Task: estimate the r2SCAN meta-GGA result for 4H-SiC (P63mc) doped with gallium to 1.3×10²¹ cm⁻³ (2.78% of the carbon sites) (periodic array of neutral dopants, site beside 4 Si (hexagonal), at the undoped r2SCAN lattice, site symmetry 3m, no spin-orbit coupling) (remark: not checked against measurements; another form is close in energy, and other methods may prefer it; the valence band edge is ill-defined).
Answer: theoretical mean energy of the third-lowest minority-spin impurity band in the gap (above the valence band edge) 1.36 eV, theoretical bottom of the third-lowest minority-spin impurity band in the gap (above the valence band edge) 1.00 eV, theoretical top of the third-lowest minority-spin impurity band in the gap (above the valence band edge) 1.64 eV, filling of the third-lowest minority-spin impurity band in the gap 26 %, share on Ga of the third-lowest minority-spin impurity band in the gap 31 % and share on Ga's neighbors of the third-lowest minority-spin impurity band in the gap 25 %